Simulation summary

According to PBEsol ΔSCF on r2SCAN+rVV10 geometries, a surface Si atom (bonded to 3 Si, and to Cl of the adsorbate; 0.4 Å below the adsorbate-free surface's top heavy atom; one of 3 alike) beside reacted GaCl3 (split into Ga (on Si) and 3 × Cl (on Si)) on bare Si(100) p(2×2) surface with tilted dimers (0.85 nm⁻² coverage) (remark: its lab check passed, but had no case like this; other products may be lower) has a core-level Si 2p3/2 binding energy (from the vacuum level of the adsorbate-free surface, calibrated to one measured line) of 105.14 eV and a core-level Si 2p3/2 binding-energy shift (relative to the substrate's own line) of 0.80 eV.